DFT results

Compound, Space group, Case, Functional, Remark, Theoretical bandgap energy [eV]
CSSc2, P63/mmc, -, r2SCAN+rVV10, -, 0.0
C5CuFeN6O, I4mm, -, hybrid DFT (HSE06), -, 3.9
Ag2GeMgS4, I-4, -, hybrid DFT (HSE06), -, 2.5
Al8In3NdSb12, P1, nonmagnetic calculation, HSEsol, 4f levels left out, 1.0